First-principles data

Task: estimate the a fit to the RPA's screening (on r2SCAN's bands) result for GeCl2 in Fdd2.
Answer: screening wavenumber 1.20 Å⁻¹

Task: estimate the a fit to the RPA's screening (on r2SCAN's bands) result for Tl3AsS3 in R3m.
Answer: screening wavenumber 1.20 Å⁻¹

Q: What does a fit to the RPA's screening (on r2SCAN's bands) give for KSnAs in P63mc?
A: The screening wavenumber is 1.11 Å⁻¹.

Q: What does a fit to the RPA's screening (on r2SCAN's bands) give for LiBH4 in P21?
A: The screening wavenumber is 1.22 Å⁻¹.

Q: What does a fit to the RPA's screening (on r2SCAN's bands) give for Lu3O4I in Cmcm?
A: The screening wavenumber is 1.39 Å⁻¹.

Q: What does a fit to the RPA's screening (on r2SCAN's bands) give for K3BeH5 in Pnma?
A: The screening wavenumber is 1.20 Å⁻¹.

Task: estimate the a fit to the RPA's screening (on r2SCAN's bands) result for MgBe3SiC3 in P21/m.
Answer: screening wavenumber 1.42 Å⁻¹

Task: estimate the a fit to the RPA's screening (on r2SCAN's bands) result for Tl5Tm2Bi3Te10 in C2/m.
Answer: screening wavenumber 1.14 Å⁻¹

Q: What does a fit to the RPA's screening (on r2SCAN's bands) give for Li5CuSe3 in Imm2?
A: The screening wavenumber is 1.18 Å⁻¹.

Q: What does a fit to the RPA's screening (on r2SCAN's bands) give for Hg4CdS5 in C2?
A: The screening wavenumber is 1.24 Å⁻¹.

Q: What does a fit to the RPA's screening (on r2SCAN's bands) give for matlockite-type PbBrF?
A: The screening wavenumber is 1.26 Å⁻¹.

Q: What does a fit to the RPA's screening (on r2SCAN's bands) give for GaAlGe2Te2 in R3m?
A: The screening wavenumber is 1.14 Å⁻¹.

Task: estimate the a fit to the RPA's screening (on r2SCAN's bands) result for K2PbO3 in Cmc21.
Answer: screening wavenumber 1.28 Å⁻¹

Task: estimate the a fit to the RPA's screening (on r2SCAN's bands) result for K2P3 in Fddd.
Answer: screening wavenumber 1.15 Å⁻¹

Q: What does a fit to the RPA's screening (on r2SCAN's bands) give for Rb2Se in P-62m?
A: The screening wavenumber is 1.13 Å⁻¹.

Q: What does a fit to the RPA's screening (on r2SCAN's bands) give for M'-type YTaO4?
A: The screening wavenumber is 1.46 Å⁻¹.

Task: estimate the a fit to the RPA's screening (on r2SCAN's bands) result for In2TeCl6 in Fm-3m.
Answer: screening wavenumber 1.21 Å⁻¹

Task: estimate the a fit to the RPA's screening (on r2SCAN's bands) result for PbHf2O5 in C2/m.
Answer: screening wavenumber 1.38 Å⁻¹

Q: What does a fit to the RPA's screening (on r2SCAN's bands) give for defect chalcopyrite ZnAl2Se4?
A: The screening wavenumber is 1.21 Å⁻¹.

Task: estimate the a fit to the RPA's screening (on r2SCAN's bands) result for LiAcTeF2 in R3m.
Answer: screening wavenumber 1.27 Å⁻¹

Q: What does a fit to the RPA's screening (on r2SCAN's bands) give for CsLiZn2Br6 in P1?
A: The screening wavenumber is 1.20 Å⁻¹.

Task: estimate the a fit to the RPA's screening (on r2SCAN's bands) result for Tl2CdF4 in I4/mmm.
Answer: screening wavenumber 1.26 Å⁻¹

Task: estimate the a fit to the RPA's screening (on r2SCAN's bands) result for CsZnAuS2 in Cmme.
Answer: screening wavenumber 1.25 Å⁻¹

Q: What does a fit to the RPA's screening (on r2SCAN's bands) give for LaOF in P-62m?
A: The screening wavenumber is 1.45 Å⁻¹.

Q: What does a fit to the RPA's screening (on r2SCAN's bands) give for GaNbO4 in P-421m?
A: The screening wavenumber is 1.45 Å⁻¹.

Q: What does a fit to the RPA's screening (on r2SCAN's bands) give for TlPbBrCl2 in Cmcm?
A: The screening wavenumber is 1.17 Å⁻¹.

Task: estimate the a fit to the RPA's screening (on r2SCAN's bands) result for RbK2As7 in P-1.
Answer: screening wavenumber 1.11 Å⁻¹

Q: What does a fit to the RPA's screening (on r2SCAN's bands) give for As2Se2S in Cmc21?
A: The screening wavenumber is 1.21 Å⁻¹.

Q: What does a fit to the RPA's screening (on r2SCAN's bands) give for LiPO3 in C2221?
A: The screening wavenumber is 1.41 Å⁻¹.

Q: What does a fit to the RPA's screening (on r2SCAN's bands) give for cubic CsSnBr3?
A: The screening wavenumber is 1.03 Å⁻¹.

Q: What does a fit to the RPA's screening (on r2SCAN's bands) give for antifluorite Li2S?
A: The screening wavenumber is 1.19 Å⁻¹.

Task: estimate the a fit to the RPA's screening (on r2SCAN's bands) result for Na6BiH2Cl in Pmn21.
Answer: screening wavenumber 1.04 Å⁻¹